Computed values

| Crystal | Space group | Theory | Calculated difference between the lowest direct and fundamental band gaps (E_dir − E_g) in DD-RSH-CAM [eV] |
|---|---|---|---|
| LiBa2Al(CN2)4 | P212121 | DD-RSH-CAM with spin-orbit coupling | 0.16 |